Calculations on the Σ37 (43-70)[0001] symmetric tilt grain boundary in hcp Ru with DFT-r2SCAN (remark: may depend on the cell's size) yield a minimum Ru–Ru separation of 2.48 Å.